Calculated properties

Q: What does B2GP-PLYP-D3(BJ)//ωB97X-D3(BJ) give for the gas-phase electron-impact dissociative ionization e + NbOF<sub>2</sub> → NbF<sub>2</sub>⁺ + O + 2e (remark: not checked against measurements)?
A: The thermochemical threshold energy at 0 K is 15.47 eV.

Q: What does RPBE give for hexagonal Ti<sub>2</sub>AlN (space group P6<sub>3</sub>/mmc, no. 194) (remark: not checked against measurements)?
A: The ballistic conductance per area (across the (0001) plane) is 0.467 ×10¹⁵ S/m², the ballistic conductance per area (across the (10-10) plane) is 0.493 ×10¹⁵ S/m², the ballistic conductance per area (across the (11-20) plane) is 0.494 ×10¹⁵ S/m², the ballistic conductance per area (across the (10-11) plane) is 0.507 ×10¹⁵ S/m² and the ballistic conductance per area (mean over all planes) is 0.518 ×10¹⁵ S/m².

Task: estimate the r2SCAN-D4//ωB97X-D3(BJ) result for gaseous Rh(NH2)⁺ (quartet, cation of: amidorhodium) (remark: the doublet is spin-contaminated, so the true gap may differ much).
Answer: electronic energy of the doublet relative to the quartet 0.27 eV

Task: estimate the transition-state theory on r2SCAN+rVV10 result for SiHCl3 adsorbed on dried a-SiO<sub>2</sub> substrate with strained Si exposed at the surface and free OH at 1.4 groups/nm² (lateral cell area 1.45 nm², under 10 Pa of gas) (remark: not checked against measurements; one patch of a glass that a learned potential made; the slab has a lower form).
Answer: log10 of the equilibrium fractional coverage by the intact molecule, ignoring reactions (250 °C) -7.3

Q: What does r2SCAN+rVV10 give for the reaction Hf* + 2 Zn(CH3)2(g) → [2 Zn in Hf's place]* + Hf(CH3)4(g) at a top Hf atom (originally bonded to 6 O) on bare monoclinic HfO2(-111) (1.31 nm² cell) (remark: not checked against measurements)?
A: The reaction energy of the conversion is 4.65 eV.

Task: estimate the rev-vdW-DF2 result for the CH<sub>2</sub>CH* + O* → CH<sub>2</sub>C* + OH* step on the (110) surface of W (remark: this method missed its lab check).
Answer: activation barrier from the separately adsorbed reactants 1.64 eV

Q: What does scalar-relativistic Hartree-Fock give for an isolated pair of neutral Cl and Bi atoms (lowest electronic state found, relative to the separate atoms) (remark: not checked against measurements; lacks spin-orbit coupling, which matters here)?
A: The interaction energy (1.6 Å apart) is 16.18 eV, the interaction energy (1.8 Å apart) is 5.630 eV, the interaction energy (2 Å apart) is 0.885 eV and the interaction energy (2.2 Å apart) is -1.028 eV.

Q: What does HSE06 give for the monoclinic P21/c phase of Hf<sub>0.5</sub>Zr<sub>0.5</sub>O<sub>2</sub> with 6.25 cat.% Y, a compensating O-vacancy site fraction of 1.56% and an uncompensated one of 1.56% (relaxed lattice parameters and positions (zero stress), one Hf<sub>15</sub>Zr<sub>15</sub>Y<sub>2</sub>O<sub>62</sub> SQS, no configurational averaging) (remark: not checked against measurements; only r2SCAN+rVV10 found the lowest electronic state)?
A: The theoretical band gap (counting any defect levels) is 1.58 eV.